DFT results

At the PBEsol level, the band of the Si-O stretch of OH bonded to Si (mixed with the motion of the slab's own bonds; bend of OH bonded to Si; one mode per cell) at the reacting site after the step O-H* + SiHCl3 → O-SiHCl2* + HCl on amorphous SiO<sub>2</sub> surface carrying 4.1 × 10¹⁴ OH/cm² (supercell cross-section 1.5 nm²) (remark: one small patch, and a learned potential made the glass; the product may have lower forms) shows a mean bond distance of the stretching bonds of 1.638 angstrom.
At the ωB97M-V//ωB97X-D3(BJ) level, the gas-phase dissociative ionization e⁻ + GaBr3(py) → GaBr2(py) + Br⁺ + 2 e⁻ (py: pyridine) (remark: not checked against measurements) shows a thermochemical threshold at 0 K of 15.48 eV.
At the PBEsol level, ZrO<sub>2</sub> with the monoclinic P21/c structure and 12.5% cationic substitution by Ti (ε<sub>xx</sub> = ε<sub>yy</sub> = 0% referred to the polar phase's (111) plane, this phase's own lowest-energy orientation, one SQS realization, Zr<sub>28</sub>Ti<sub>4</sub>O<sub>64</sub>) (remark: not checked against measurements; the monoclinic phase is strongly distorted) shows a shortest pseudocubic lattice parameter of 5.050 angstrom, a median of the three pseudocubic lattice parameters of 5.144 angstrom and a long-axis lattice parameter of the pseudocubic cell of 5.381 angstrom.
At the r²SCAN level, monoclinic HfO<sub>2</sub>, space group P21/c, doped with gadolinium (6.25% of cation sites) and containing 1.56% compensating oxygen vacancies (ε<sub>xx</sub> = ε<sub>yy</sub> = -1% referred to the polar phase's (001) plane, this phase's own lowest-energy orientation, one SQS realization, Hf<sub>30</sub>Gd<sub>2</sub>O<sub>63</sub>) (remark: not checked against measurements) shows an average clamped static dielectric constant of 17.0, a clamped out-of-plane static dielectric constant with the long axis normal to the film and the 2-fold axis in-plane of 14.9, an average high-frequency dielectric constant ε<sub>∞</sub> of 4.51, a lowest principal static dielectric constant at constant strain of 14.5, a median principal value of the static relative permittivity tensor, constant strain of 18.1 and a maximum principal static dielectric constant, strain-clamped of 18.5.
At the RPBE level, near-interface oxygen vacancy in a-Al<sub>2</sub>O<sub>3</sub>/a-In<sub>3</sub>GaZn<sub>2</sub>O<sub>8</sub> (1.3 Å into the amorphous In3GaZn2O8 from interface 1, total charge 0, reaction: the O vacancy + H2 → 2 H on its cations) (remark: one path at one site in one model; not checked against measurements) shows an energy of the initial state with respect to the neutral site plus free H<sub>2</sub> of 0.69 eV, a relative energy of the transition state (zero: separated neutral site and H<sub>2</sub> gas molecule) of 1.36 eV and a FS energy referenced to the separated reactants, neutral site and gas-phase H<sub>2</sub> of 0.32 eV.
At the r²SCAN level, zinc blende GaN co-doped with 16.7% Zn and 16.7% Ti on the cation sites (zero external stress, random alloy modelled by one Ga<sub>32</sub>Zn<sub>8</sub>Ti<sub>8</sub>N<sub>48</sub> SQS) (remark: not checked against measurements) shows a ΔE relative to wurtzite of 1.6 meV per formula unit.
At the r2SCAN+rVV10//rev-vdW-DF2 level, the SiHF<sub>2</sub>* → SiHF* + F* step on the Ni-terminated δ-Ni<sub>2</sub>Si(100) slab (axes b < a < c) (remark: the same calculation in rev-vdW-DF2 missed its lab check) shows a forward barrier E<sub>a</sub>,fwd, referenced to the adsorbed reactant of 1.05 eV.
According to RPBE, an interstitial nitrogen atom (N<sub>i</sub>) in PdSi in Pnma (remark: not checked against measurements) has a ΔE<sub>f</sub> relative to the most stable N site (Pd-rich limit set by E<sub>f</sub> = 0 for a native defect) of 0.13 eV, a ΔE<sub>f</sub> relative to the most stable N site (Si-rich limit set by E<sub>f</sub> = 0 for a native defect) of 1.48 eV and a ΔE<sub>f</sub> relative to the most stable N site (midpoint chemical potentials) of 0.81 eV.